Computed values

HSE06 predicts that substitutional Pt on the Zn site (PtZn) in zincite (ZnO) (charge -1, spin 1/2, about Cs symmetry, nucleus: Zn with 4 O at 1.98 to 1.99 Å, 2.85 Å from the atom with the most spin, mean of 2 alike) (remark: the sign means little, as η is near 1) has a quadrupole coupling constant of ⁶⁷Zn of 6.28 MHz and a quadrupole asymmetry parameter of 0.99.